Simulation summary

OH-terminated α-cristobalite SiO2(101) with 4.9 single Si-OH groups per nm², band of the antisymmetric N-C stretch of CH2 bonded to C and N (mixed with the rock of CH3 bonded to C; 3 modes per cell) at the reacting site after the step O-H* + Hf(NEt2)4 → O-Hf(NEt2)3* + HNEt2, A_cell = 1.6 nm² by r2SCAN+rVV10 (remark: not checked against measurements; the product may have lower forms) => IR band intensity per simulation cell (electric field along the surface normal) 42 km/mol